Formula  Space group  Case  Method  Remark  Calculated VBM–CBM gap [eV]
cubic BaSrZnTeO6  F-43m  -  PBEsol+U  -  1.09
rhombohedral ordered SnS0.5Te0.5(11-20)  R-3m  6.4 Å thick  hybrid DFT (HSE06)  doubtful: the step to a band edge, which was taken from another method's bands, may not hold here  0.00